Crystal, Symmetry, Case, Functional, Surface energy per unit area [J/m²]
La3CoGa3Sn2, P-62m, "(10-10) surface, 12.8 Å film", PET-OMat-S (machine-learned potential), 0.60